beta-Si3N4 (space group P63/m), Mg on Si's site next to O on N's site, charge +1, spin 1, on the N site with 3 Si at a mean 1.74 Å, about C1 symmetry, nucleus: Si with 4 N at 1.72 to 1.74 Å, 4.11 Å from the atom with the most spin, mean of 2 alike / DD-PBE0 on HSE06 geometries / integrated spin magnetization in the atom's Voronoi volume: 0.000 electrons
low-density amorphous InGaZnO4 (4.75 g/cm³) with one O atom replaced by F, oxygen position formerly bound to one gallium (1.83 Å) and two indium atoms (2.10, 2.21 Å) / HISS (remark: a learned potential made the glass; not checked against measurements; one site in one model) / V_O filling energy per ½F2 (charge 0 vacant, +1 occupied, εF at the CBM, negative if energy is released): -3.93 eV / V_O filling energy per ½F2 (charge +2 vacant, +1 occupied, εF at the CBM, negative if energy is released): -5.88 eV
a free-standing (10-10) film of 6 cation layers cut from wurtzite (P63mc) AlN, 2×1 cell, with 2 NH3 taken up on each face per 31 Å² cell / LDA on r2SCAN+rVV10 geometries (remark: not checked against measurements) / surface energy γ (mean of both faces, relative to the crystal and free NH3 at 0 K): -0.2 J/m² / energy relative to bulk wurtzite (P63mc) and isolated NH3 at 0 K: -37.2 meV per cation / ΔE_ads per NH3 vs. the bare slab (exothermic if negative): -2.594 eV
organosilicate glass (SiCOH) with CH3/Si = 1/3 (Si30C10O55H30 model), one NO molecule / transition-state theory on PBE0-D3(BJ) on r2SCAN+rVV10 geometries (remark: not checked against measurements; the glass is a bond-switching model; the search can miss sites where the gas takes an electron or reacts; uncertain by an order of magnitude or more; a real film may be far more permeable; in some cells the gas only turns or shifts at the saddle, or the top is approximate, as no saddle converged, or the barrier is only a lower bound for its path) / decadic logarithm of the gas permeability coefficient in mol/(m s Pa), low-concentration limit, 25 °C, median of 5 model cells: -22.7 / decadic logarithm of the gas permeability coefficient in mol/(m s Pa), low-concentration limit, 200 °C, median of 5 model cells: -19.8 / decadic logarithm of the gas permeability coefficient in mol/(m s Pa), low-concentration limit, 400 °C, median of 5 model cells: -18.3
Ru(0001)-p(2×2)-O (θ = 1/4, hcp sites), F atom (bonded to 2 Ru of the surface) of reacted hexafluorobutadiene (split into F (on Ru) and C4F5 (on O and Ru)), surface coverage 0.99 nm⁻² / r2SCAN ΔSCF on r2SCAN+rVV10 geometries (remark: not checked against measurements; other products may be lower) / F 1s binding energy plus the adsorbate-free surface's work function, minus the 1s binding energy of F bonded to C in gaseous C4F6 at 1.31 Å from its heavy neighbor: -6.68 eV / initial-state part of the F 1s shift (relative to F bonded to C in gaseous C4F6, 1.31 Å from its heavy neighbour, after adding the adsorbate-free surface's work function): -2.47 eV / final-state (screening) part of the F 1s shift (relative to F bonded to C in gaseous C4F6, 1.31 Å from its heavy neighbour, after adding the adsorbate-free surface's work function): -4.21 eV
SiI3N(CH3)2* decomposition to N(CH3)2* and SiI3* over the Si-terminated (210) facet of TiSi (lattice parameters ordered b < c < a) / optB88-vdW//rev-vdW-DF2 (remark: the same calculation in rev-vdW-DF2 missed its lab check; only an estimate, as no saddle converged; further bonds break past the saddle) / intrinsic activation energy of the surface step, from the adsorbed reactant: 0.66 eV / apparent activation barrier, referenced to the gas-phase reactant: -0.83 eV
the gas-phase ion-pair formation e⁻ + TaF2Cl3 → TaFCl3⁺ + F⁻ + e⁻ / CCSD(T)//ωB97X-D3(BJ) (remark: not checked against measurements) / thermochemical threshold Eth(0 K): 9.48 eV
single gas-phase pair of neutral Cl and Ar atoms, lowest-energy spin-unrestricted solution found / scalar-relativistic r2SCAN / net number of unpaired spins at a separation of 1 Å: 1 / net number of unpaired spins at a separation of 1.1 Å: 1 / net number of unpaired spins at a separation of 1.2 Å: 1 / net number of unpaired spins at a separation of 1.3 Å: 1 / net number of unpaired spins at a separation of 1.4 Å: 1 / net number of unpaired spins at a separation of 1.5 Å: 1
gas-phase AlCl⁺ production via e⁻ + AlCl(NiPr2) → AlCl⁺ + NiPr2 + 2e⁻ / ωB97M-V//ωB97X-D3(BJ) (remark: not checked against measurements) / thermochemical threshold Eth(0 K): 10.93 eV
clean Cu(100) surface after uptake of 3.9 Cl atoms/nm², reaction HCl(g) → Cl(surface) + 1/2 H2(g), periodic surface cell, 1.01 nm² in area / RPBE//r2SCAN+rVV10 (remark: r2SCAN+rVV10 missed its lab check) / mean differential reaction energy over the range from zero to this coverage: -0.76 eV
anatase-type TiO2 doped with 1 Ti-site Be and 2 O-site F per 16 formula units, lowest in energy of the arrangements tried, cell shape and volume relaxed, space group P1, parent anatase cell axes with a ≤ b / r2SCAN+rVV10 (remark: not checked against measurements; the cell is polar, so this may be a frozen ferroelectric's response; includes local shifts around the defects) / P_ionic from formal oxidation states: 4.7 μC/cm2
a free-standing (011) film of 8 cation layers cut from monoclinic (P21/c) Hf0.5Zr0.5O2, Hf and Zr in alternate planes, with 3 H2O taken up on each face per 38 Å² cell / one-shot HSE06 on r2SCAN+rVV10 orbitals and geometries (remark: this method missed its lab check; sensitive to the arrangement of H; the k-mesh can miss a band edge) / E_vac − E_VBM(bulk) on the side with the higher vacuum level: 6.69 eV / ionisation energy I from bulk Ev at the face with lower E_vac: 6.64 eV
oxygen vacancy (V_O) in amorphous indium gallium zinc oxide with In:Ga:Zn = 1:2:1, 171-atom cell, configuration 2 / HSE06 (remark: a learned potential made the glass; not checked against measurements; the RPA puts such levels lower in energy; corrected for the glass's own relaxation) / +2/0 transition level depth below the conduction band edge, from the global-minimum site of each charge state: -0.22 eV
the aqueous cleavage of the Si-O bond of Si(OH)3-OSiH3 (a cluster model of SiO2) by water, 4 further explicit waters, in pure water, associative path / ωB97M-V/SMD//B3LYP-D4 (remark: this method missed its lab check; in ωB97M-V/SMD it lies below a neighboring minimum, so is no barrier from that side) / ΔG‡(TS2, H transfer) measured from the separated reactants at 25 °C: 79.6 kJ/mol / TS3 free energy vs. free reactants (Si-O bond rupture, 25 °C): 71.0 kJ/mol
amorphous In-Ga-Zn-O (In:Ga:Zn = 1:4:1), O atom (bonded to 2 In and 1 Ga; to 2 In and 2 Ga without the defect; 2.42 Å from the defect) at an O vacancy (charge 0; the missing O was bonded to 1 In and 2 Ga; nearest metals Ga at 1.3 Å, Ga at 1.6 Å, In at 2.2 Å, In at 3.4 Å and Ga at 3.4 Å) / r2SCAN (remark: not checked against measurements; a learned potential made the glass; with the core hole its sign may differ) / O 1s XPS binding energy shift (initial-state approximation) referenced to the mean of all O sites in the defect-free film: -0.08 eV / initial-state O 1s core-level binding energy shift relative to the same atom in the defect-free structure: 0.05 eV
amorphous MoO3 with 4.1 OH per nm² (a model of molybdenum's native oxide), carrying the product of O-H* + MoO2Cl2 → O-MoO2Cl* + HCl, H2 adsorbed, 1.46 nm² of surface per supercell / transition-state theory on r2SCAN+rVV10 (remark: not checked against measurements; one patch of a glass that a learned potential made; the precursor's own reaction is doubtful) / log10(ν_des / s⁻¹) for desorption of the intact molecule at 250 °C: 11.6 / log10 of the molecular desorption rate constant in s⁻¹ at 150 °C: 12.2 / log10 of the molecular desorption rate constant in s⁻¹ at 250 °C: 12.1 / log10 of the molecular desorption rate constant in s⁻¹ at 350 °C: 12.0 / log10 of the molecular desorption rate constant in s⁻¹ at 450 °C: 11.9
cubic PdSbTe (space group P213, #198), structure optimized with r2SCAN / r2SCAN + spin-orbit coupling + Boltzmann transport with a constant relaxation time (remark: the same calculation in r2SCAN missed its lab check on Hall coefficients for a constant mean free path; the mean Hall coefficient's sign depends on the scattering that is assumed) / ordinary Hall coefficient R0 in the weak-field limit at 295 K (negative for electron-like carriers): -2.46 ×10⁻¹⁰ m³/C
α-quartz SiO2(0001) with 9.7 geminal silanols per nm², recoil ejection of H from the surface, kick along the outward normal to the H atom, which has 1 H-O bond to the surface and is outermost, 1.44 nm² cell at 0 K / HSE06 on r2SCAN geometries (remark: not checked against measurements) / unrelaxed removal energy of neutral H (all atoms fixed): 5.75 eV
polar orthorhombic (Pca21) HfO2 with Gd on 12.5% of the cation sites and compensating vacancies on 3.12% of the O sites, (111) film at +2% biaxial strain, one quasi-random Hf28Gd4O62 cell, single domain, axis 1 the long one and 3 along the polarization as counted from fluorite / r2SCAN+rVV10 (remark: not checked against measurements) / stiffness coefficient C44: 60 GPa / stiffness coefficient C55: 49 GPa / stiffness coefficient C66: 79 GPa
monoclinic HfO2 (space group P21/c, #14), As at the O position, O site with 3 Hf ligands, mean bond length 2.08 Å, net spin moment 0 μB when the charge is +7 and 1 μB when it is +6 / r2SCAN (remark: it has rearranged away from the named sites; one charge is never the lowest (negative U); an unsure charge correction; the host also self-traps holes; such energies were too low in their lab check) / E_abs for hole photoemission to the valence band from q = +7 (vertical): 3.39 eV
GaAs, pair made of a vacant As site and the H interstitial, charge +1, spin 1/2, about Cs symmetry, nucleus: H with 1 Ga at 1.60 Å, part of the defect, 2.79 Å from the atom with the most spin / HSE06 (remark: this charge is never the stable one) / ¹H isotropic hyperfine coupling constant: 19.5 MHz / ¹H anisotropic hyperfine constant b (A∥ = a + 2b): 5.41 MHz / integrated spin magnetization in the atom's Voronoi volume: 0.096 electrons / atomic s spin population ρs (PAW sphere): 0.005 electrons / PAW-sphere p spin population of the atom: 0.002 electrons
p(2×2) asymmetric-dimer reconstruction of clean Si(100), Al atom (in CH3Al; bonded to C, and to 3 Si of the surface) of reacted AlHMe2 (split into CH4Al (on Si) and CH3 (on Si)), surface coverage 0.85 nm⁻² / r2SCAN ΔSCF on r2SCAN+rVV10 geometries (remark: not checked against measurements; other products may be lower) / core-level Al 2p3/2 binding-energy shift (relative to Al bonded to H and 2 C in gaseous AlHMe2): -1.28 eV / initial-state part of the Al 2p3/2 shift (relative to Al bonded to H and 2 C in gaseous AlHMe2): 1.98 eV / final-state (screening) part of the Al 2p3/2 shift (relative to Al bonded to H and 2 C in gaseous AlHMe2): -3.26 eV
C-doped polar orthorhombic ZrO2 (Pca2₁) with C on 6.25% of cation sites, zero pressure, one Zr30C2O64 SQS / LDA / mean static relative permittivity at constant strain: 23.2 / ε11^S (static, a = long axis): 20.4 / εb at fixed strain (static): 23.8 / static dielectric constant along the polar c axis at fixed strain: 25.6
interstitial hydrogen in amorphous indium gallium zinc oxide (In:Ga:Zn = 1:3:2), 3-site average, 1 Ga around the site / HSE06 (remark: a learned potential made the glass; probably too shallow; leaves out levels buried in the valence band) / filled Kohn-Sham level of H relative to the conduction band minimum, charge -1: -2.33 eV
gaseous SiCl2(NHMe2), name: dichloro(dimethylamine)silicon / ωB97X-D3(BJ) / distance between the central Si atom and a coordinating Cl atom: 2.143 angstrom / r(Si-N): 2.019 angstrom / Cl-Si-Cl bond angle: 98 ° / Cl–Si–N angle: 91 °
aqueous cleavage of the Si-N bond of SiH-NH at a corner of the cage Si4(NH)6, whose other corners bear H (a cluster model of silicon nitride) by acid hydrolysis with H3O⁺, 3 added explicit waters, c(etchant) = 1 mol/L, associative path instead of the lowest path located / LC-ωPBE-D3(BJ)/SMD//B3LYP-D4 (remark: this method missed its lab check; rough, as a constrained structure stands in for a saddle; a structure keeps a stray imaginary mode; ωB97M-V's Si-N barriers are far below those from measured etch rates) / Gibbs free energy barrier at 25 °C (largest rise from the reactants or any preceding minimum): 12.3 kJ/mol
ZnO, pair made of S at the O position and a vacant Zn site, charge 0, atom: Zn with 3 O at 1.97 to 1.98 Å and 1 S at 2.36 Å, 2.0 Å from the defect / r2SCAN ΔSCF (remark: such values missed their lab check, which had only other elements) / binding-energy shift of the Zn 2p photoemission peak from its position in the defect-free material: 0.28 eV / initial-state Zn 2p binding-energy shift with respect to the pristine crystal: 0.66 eV / final-state relaxation contribution to the Zn 2p BE shift from the perfect-lattice value: -0.38 eV
GaN, F at the N position / DD-RSH-CAM / (+2/0) level relative to the valence band maximum: 3.07 eV / (+2/0) level's depth below the conduction band minimum: 0.56 eV
complex of one oxygen vacancy and 2 hydrogen atoms near the a-HfO2/a-In3GaZn2O8 interface, 2.9 Å deep in a-In3GaZn2O8, measured from interface 1 / HSE06 (remark: one site in one model; includes a wider rearrangement of the stack; a lower structure may be missing; not checked against measurements) / total energy gain from adding 2 free H atoms, charge state +2 throughout: 5.04 eV / total energy gain from adding 2 free H atoms, with the Fermi level at the bottom of the conduction band of amorphous In3GaZn2O8: 5.04 eV
gaseous Sn(hmds)⁻, triplet, anion of: (bis(trimethylsilyl)amido)tin / PBE0-D3(BJ)//ωB97X-D3(BJ) (remark: the singlet is spin-contaminated, so the true gap is probably about twice this) / triplet-to-singlet electronic energy change: 0.21 eV
N on O's site in amorphous Ga-Zn oxide (Ga:Zn = 5:1), at an O site originally bonded to Ga at 1.79 Å, Ga at 1.88 Å, Ga at 1.91 Å / HISS (remark: a learned potential made the glass; not checked against measurements, and a related check on crystals missed; a single hole may be bound too weakly; one site in one model) / (+1/0) level's depth below the conduction band minimum: 2.65 eV / (0/-1) level's depth below the conduction band minimum: 2.18 eV / (+1/0) level relative to the valence band maximum: 1.60 eV / (0/-1) level relative to the valence band maximum: 2.08 eV
hexagonal Co (space group P63/mmc, #194), (0001) cleavage with Al replacing Co atoms at the fracture plane, Al coverage 4.78 atoms nm⁻² or 1 per 4 primitive 1×1 cells, no net cell charge, cleavage through a 1.98 Å interlayer gap / PBEsol (remark: this method missed its lab check) / segregation energy per Al atom from the bulk to the relaxed fracture surface (negative for an embrittler): -0.54 eV / relaxed (W_sep − W_sep,pure)/W_sep,pure: -8.1 %